First-principles data

Q: What does GGA-PBEsol give for Sc2AgSn in No. 225?
A: The formation energy is -0.53 eV atom⁻¹.

Task: estimate the HSE result for ZrV2TaN4 in No. 10 (remark: doubtful: it includes the strain energy of another functional's geometry).
Answer: formation energy -1.38 eV atom⁻¹